Calculated properties

When the aqueous scission of the germanium–oxygen bond in GeCl3-OGeH3 (a molecular model for GeO2) by HF in the presence of H3O⁺ (associative mechanism, 3 additional explicit waters, preformed etchant complex at 1 mol/L) is calculated with ωB97M-V/SMD//B3LYP-D4 (remark: this method missed its lab check), the Gibbs free energy barrier at 25 °C (largest rise from the reactants or any preceding minimum) is 47.3 kJ/mol and the log₁₀(k_TST/s⁻¹) per bond (25 °C, [preassociated etchant] = 1 M) is 4.5.
When Si–Cl bond scission via acid hydrolysis with H3O⁺(aq) in the post-halogen-etch silicon model cluster Si(SiH3)3–Cl (associative pathway, 3 additional explicit waters, etchant concentration 1 mol/L) is calculated with DLPNO-CCSD(T)/CBS//B3LYP-D4 plus ωB97M-V/SMD solvation (remark: this method missed its lab check; probably too high, as the hydronium must stay beside the bond), the Gibbs free energy barrier at 25 °C (largest rise from the reactants or any preceding minimum) is 92.9 kJ/mol and the log10(k_Eyring/s⁻¹) per bond at 25 °C with 1 mol/L etchant is -3.5.
When the ethylenediamine-mediated aqueous-phase reaction of H2O with the silicon cluster model SiH2(SiH3)-SiH3 that breaks the Si–Si bond (associative pathway, 3 additional explicit waters, etchant concentration 1 mol/L) is calculated with ωB97M-V/SMD//B3LYP-D4 (remark: this method missed its lab check), the Gibbs free energy barrier at 25 °C (largest rise from the reactants or any preceding minimum) is 71.6 kJ/mol, the log10(k_Eyring/s⁻¹) per bond at 25 °C with 1 mol/L etchant is 0.2 and the log10 of the dilute-limit bimolecular TST rate constant per bond in M⁻¹ s⁻¹ at 25 °C is 0.2.
When the attack of aqueous HO2⁻ on the Si model cluster Si(SiH3)(OH)2-SiH3 that splits the Si–Si bond while preserving the anion's O–O linkage (associative pathway, 3 additional explicit waters, etchant concentration 1 mol/L) is calculated with r²SCAN-D4/SMD//B3LYP-D4 (remark: this method missed its lab check), the Gibbs free energy barrier at 25 °C (largest rise from the reactants or any preceding minimum) is 37.5 kJ/mol and the log10(k_Eyring/s⁻¹) per bond at 25 °C with 1 mol/L etchant is 6.2.
We ran PBE0-D3(BJ)/SMD//B3LYP-D4 on the aqueous oxidation of the Si-Si bond of SiH2-SiH2 in the ring SiH2(SiH2)3 (a cluster model of amorphous silicon) by H2O2 (one-step oxidation, [etchant] = 1 M, 3 extra explicit H2O) (remark: this method missed its lab check) and found that its Gibbs free energy barrier at 25 °C (largest rise from the reactants or any preceding minimum) is 99.4 kJ/mol and its log10(k_Eyring/s⁻¹) per bond at 25 °C with 1 mol/L etchant is -4.6.
We ran ωB97M-V/SMD//B3LYP-D4 on Si–O bond cleavage in Si(OSiH3)F2-OSiH3 (a cluster model of SiO2) by HCl in aqueous solution (3 extra explicit H2O, preassociated etchant at 1 mol/L, alternative to the lowest path found, direct route, no adduct) (remark: this method missed its lab check) and found that its Gibbs free energy barrier at 25 °C (largest rise from the reactants or any preceding minimum) is 91.4 kJ/mol.
We ran ωB97M-V/SMD//B3LYP-D4 on Sn-O bond scission in Sn(OH)3-OSi(OH)3 (Sn silicate cluster model) by H2O2 in water without O-O bond cleavage (3 extra explicit H2O, [etchant] = 1 M, incoming ligand coordinates to the metal first) (remark: this method missed its lab check; the metal has fewer neighbors than in many solids, so may react far more easily than its film; the metal may hold too few waters; ωB97M-V's barriers on metals are below measured ones; forms with a further bridge, which can be much lower, were left out) and found that its Gibbs free energy barrier at 25 °C (largest rise from the reactants or any preceding minimum) is 52.6 kJ/mol and its log10(k_Eyring/s⁻¹) per bond at 25 °C with 1 mol/L etchant is 3.6.
We ran PBE0-D3(BJ)/SMD//B3LYP-D4 on HO2⁻-induced Si–O scission in SiF3-OSiH3 (a cluster mimicking SiO2) in aqueous medium via a pathway that preserves the reagent's O–O bond (3 extra explicit H2O, [etchant] = 1 M, associative alternative to the lowest pathway found) (remark: this method missed its lab check; rough, as a constrained structure stands in for a saddle) and found that its Gibbs free energy barrier at 25 °C (largest rise from the reactants or any preceding minimum) is 62.2 kJ/mol.